Calculated properties

HfZr2Se3Te3 (space group P3m1, No. 156), at p = 1.5 GPa by MS-PBEl => density of states within about 0.2 eV of the Fermi level 0.229 states/eV per atom
Sr2Si3Ge (space group Pmm2) by AM05 => density of states within about 0.2 eV of the Fermi level 0.376 states/eV per atom
PdAgO2 (space group Pmmm, No. 47), under biaxial strain of +2% in the (001) plane by LAK => density of states within about 0.2 eV of the Fermi level 0.399 states/eV per atom, mean Fermi velocity 3.319 10⁵ m/s, energy relative to the unstrained cell 5.005 meV/atom, mean in-plane stress, positive in tension 3.050 GPa
TiTa4Mo (space group C2/m, No. 12), uniaxial strain ∥ [100]: -1.5% by r2SCAN meta-GGA => density of states within about 0.2 eV of the Fermi level 1.214 states/eV per atom, energy relative to the unstrained cell 2.147 meV/atom, uniaxial stress, positive in tension -2.650 GPa
full-Heusler FeCo2Ge, uniaxial strain ∥ [111]: -0.8% by DFT-LDA => density of states within about 0.2 eV of the Fermi level 1.397 states/eV per atom, mean Fermi velocity 1.873 10⁵ m/s, spin polarisation near the Fermi level -70.49 %, largest spin moment on one atom 2.654 μB
Sn2AsS (space group R-3m, No. 166), uniaxial strain ∥ [11-20]: -3.6% by r2SCAN meta-GGA => density of states within about 0.2 eV of the Fermi level 0.442 states/eV per atom, mean Fermi velocity 7.344 10⁵ m/s, uniaxial stress, positive in tension -2.257 GPa
La4SiSeS2 (space group P2/m) by HSE06 hybrid DFT => density of states within about 0.2 eV of the Fermi level 0.332 states/eV per atom
Sc4Au3Al (space group R-3m, No. 166), at p = 3 GPa by r2SCAN meta-GGA => density of states within about 0.2 eV of the Fermi level 0.617 states/eV per atom
Ti2VSi2 (space group P4/mbm), -0.5% uniaxial strain along [110] by LDA (VWN) => density of states within about 0.2 eV of the Fermi level 0.558 states/eV per atom
SnGe (space group P-6m2, No. 187), uniaxial strain ∥ [0001]: -1.5% by DFT (PBEsol) => density of states within about 0.2 eV of the Fermi level 0.050 states/eV per atom, energy relative to the unstrained cell 2.255 meV/atom, uniaxial stress, positive in tension -1.702 GPa
YAl2 (space group P6/mmm), -2% biaxial strain in the (0001) plane by HSE06 hybrid DFT => density of states within about 0.2 eV of the Fermi level 0.330 states/eV per atom, mean Fermi velocity 7.189 10⁵ m/s, mean in-plane stress, positive in tension -4.220 GPa
hexagonal Co3N, under biaxial strain of -1.5% in the (11-20) plane by MS1 => density of states within about 0.2 eV of the Fermi level 0.562 states/eV per atom, spin polarisation near the Fermi level -12.80 %, largest spin moment on one atom 1.120 μB
VZn (space group P21/m, No. 11) by optB88-vdW => density of states within about 0.2 eV of the Fermi level 0.900 states/eV per atom
Ni2B (space group I4/mcm), -1.2% uniaxial strain along [001] by HISS => density of states within about 0.2 eV of the Fermi level 0.343 states/eV per atom, energy relative to the unstrained cell 1.285 meV/atom, uniaxial stress, positive in tension -3.800 GPa
La2SbO2 (space group I4/mmm, No. 139) by r2SCAN meta-GGA => density of states within about 0.2 eV of the Fermi level 0.169 states/eV per atom, Drude plasma energy (mean over directions) 4.073 eV, Drude plasma energy (in the basal plane) 4.985 eV, Drude plasma energy (along c) 0.256 eV, resistivity times mean free path, ρλ (mean over directions) 27.41 10⁻¹⁶ Ω m², resistivity times mean free path, ρλ (in the basal plane) 18.30 10⁻¹⁶ Ω m²
YPdAs (space group P63mc, No. 186) by r2SCAN+rVV10 => density of states within about 0.2 eV of the Fermi level 0.275 states/eV per atom
PdInBi (space group P63mc, No. 186) by r2SCAN meta-GGA => density of states within about 0.2 eV of the Fermi level 0.477 states/eV per atom
ZrHf2Ru3 (space group P4/mmm, No. 123) by AM05 => density of states within about 0.2 eV of the Fermi level 0.250 states/eV per atom
La3YO (space group Pm-3m, No. 221), at p = 2 GPa by AM05 => density of states within about 0.2 eV of the Fermi level 0.817 states/eV per atom
LuCuNO (space group P4/mmm, No. 123) by DFT-LDA => density of states within about 0.2 eV of the Fermi level 0.537 states/eV per atom, mean Fermi velocity 3.508 10⁵ m/s
W2VMo (space group Fm-3m, No. 225), lattice parameters set to Nb2VMo values by BEEF-vdW => density of states within about 0.2 eV of the Fermi level 0.493 states/eV per atom, mean Fermi velocity 6.348 10⁵ m/s
Pb2GeSn (space group Pmm2, No. 25) by SCAN => density of states within about 0.2 eV of the Fermi level 0.233 states/eV per atom
Zr2TiZn (space group P42/mmc, No. 131) by DFT (PBEsol) => density of states within about 0.2 eV of the Fermi level 0.975 states/eV per atom, shear modulus (Hill average) 58.22 GPa, Young's modulus (Hill average) 148.1 GPa, elastic constant C11 208.7 GPa, elastic constant C12 58.06 GPa, elastic constant C13 56.99 GPa
TiV3C4 (space group Pmm2) by HSE06 hybrid DFT => density of states within about 0.2 eV of the Fermi level 0.340 states/eV per atom